Computed values

Task: estimate the r2SCAN result for Ga3RuTi2 (space group P6_3/mmc).
Answer: average volume per atom 15.1 Å³/atom

Q: What does r2SCAN give for BaIn4 (space group C2/m)?
A: The average volume per atom is 29.9 Å³/atom.

Q: What does r2SCAN give for Ag2F9Rb3Zn (space group P-3m1)?
A: The average volume per atom is 15.6 Å³/atom.

Task: estimate the r2SCAN result for InRh2Ti2 (space group P4/mbm).
Answer: average volume per atom 16.3 Å³/atom